DFT results

Task: estimate the AM05 result for orthorhombic Ti3Ga5 [Pmmm] (remark: doubtful: it includes the strain energy of another functional's geometry).
Answer: energy of formation -0.51 eV/atom